1. amorphous Ga-Zn oxide (Ga:Zn = 2:1), Ga atom (bonded to 4 O; 1.74 Å from the defect) at an O vacancy with one H 3.4 Å away (charge +1; as H on metal; the missing O was bonded to 2 Ga and 1 Zn; the metals nearest to the vacant site are Ga at 1.7 Å, Ga at 2.0 Å, Zn at 2.1 Å, Ga at 3.3 Å and Zn at 3.4 Å): r2SCAN meta-GGA (remark: not checked against measurements; a learned potential made the glass; without the cell's charged background, about 0.2 eV higher per unit of positive charge; with the core hole its sign may differ) initial-state chemical shift of the Ga 1s binding energy from its mean in the defect-free film 0.44 eV, Ga 1s binding energy shift without final-state effects, relative to the same atom in the absence of the defect 0.14 eV